{"compound": "Zr2MoRu3Si3", "space_group": "Amm2", "system": "-2% uniaxial strain along [100]", "method": "r²SCAN", "volume [Å³/atom]": 15.1}